Calculated properties

We ran HSE06 hybrid DFT on KInTe2 (I4/mcm) and found that its calculated least direct gap is 1.99 eV.